First-principles data

tetragonal vanadium trialuminide (#139), tI8 D0₂₂, shear loading on (001) toward [010], all other stresses relaxed | r²SCAN | shear modulus (at small strain): 116 GPa
trigonal silicon nitride (#159), α-Si₃N₄-type, (0001)[-12-10] shear, other stresses relaxed | r²SCAN (remark: the indices depend on the axes' setting, which may be turned 180° about c from the usual one) | shear modulus (at small strain): 136 GPa
orthorhombic dinickel silicide (#62), Co₂Si-type cell with c > a > b, [100] shear loading on (010), otherwise stress-free | r²SCAN | shear modulus (at small strain): 84 GPa
CuAl2 (I4/mcm), C16 structure, in shear on (011) along [11-1], other stresses relaxed | r²SCAN | shear modulus (at small strain): 56 GPa